Simulation summary

Y3AlSe2 (Immm) by r2SCAN meta-GGA => lattice parameter a 3.992 Å, b-axis length 5.873 Å, unit-cell edge length c 12.86 Å, density 4.974 g/cm3, ⟨dNN⟩ 2.909 Å, smallest interatomic separation 2.895 Å
NiAuSnSb (P3m1) by r2SCAN meta-GGA => lattice parameter a 4.139 Å, unit-cell edge length c 5.365 Å, density 10.35 g/cm3, ⟨dNN⟩ 2.641 Å, smallest interatomic separation 2.616 Å
La3CuGeS7 (P63), Zn-for-Cu substitution, substitution level 1/4 by r2SCAN meta-GGA => lattice parameter a 10.40 Å, unit-cell edge length c 5.898 Å, ⟨dNN⟩ (dopant site, 3-fold coordination) 2.271 Å, lattice volume change on a per-atom basis 0.321 %
RhSb3S8 (R-3m) by r2SCAN+D3(BJ) => lattice parameter a 7.232 Å, unit-cell edge length c 17.29 Å, density 4.611 g/cm3, ⟨dNN⟩ 2.477 Å, mean separation ⟨d⟩ between sulfur and its 3 closest neighbors 2.542 Å
La2PdAu3Ge4 (P4mm) by r2SCAN meta-GGA => lattice parameter a 4.465 Å, unit-cell edge length c 10.34 Å
TaZn2Al5 (C2/m) by r2SCAN meta-GGA => lattice parameter a 5.542 Å, b-axis length 5.432 Å, unit-cell edge length c 8.605 Å, β (conventional cell) 102.7 deg
PbSn2S3 (P-3m1), Sb-for-Pb substitution, substitution level 1/4 by DFT (PBEsol) => lattice parameter a 4.140 Å, unit-cell edge length c 9.870 Å, ⟨dNN⟩ (dopant site, 6-fold coordination) 2.835 Å, lattice volume change on a per-atom basis 0.774 %
Ba3Zn2Sn2 (C2/m) by r2SCAN meta-GGA => lattice parameter a 12.62 Å, b-axis length 5.098 Å, unit-cell edge length c 8.250 Å
Mo3Ir (Pm-3n), In-for-Ir substitution, substitution level 1/8 by r2SCAN meta-GGA => lattice parameter a 4.983 Å, ⟨dNN⟩ (dopant site, 12-fold coordination) 2.823 Å, lattice volume change on a per-atom basis 0.948 %
YGe (Pnma) by r2SCAN meta-GGA => lattice parameter a 7.968 Å, b-axis length 3.940 Å, unit-cell edge length c 5.784 Å, density 5.909 g/cm3, ⟨dNN⟩ 2.810 Å, smallest interatomic separation 2.652 Å
IrAl3 (P42/mnm), Fe-for-Ir substitution, substitution level 1/8 by r2SCAN meta-GGA => lattice parameter a 6.483 Å, unit-cell edge length c 6.470 Å, ⟨dNN⟩ (dopant site, 9-fold coordination) 2.440 Å, lattice volume change on a per-atom basis -0.815 %
cubic BaF2 (Fm-3m), Cs-for-Ba substitution, substitution level 1/8 by r2SCAN meta-GGA => lattice parameter a 6.258 Å, ⟨dNN⟩ (dopant site, 8-fold coordination) 2.891 Å, lattice volume change on a per-atom basis 3.088 %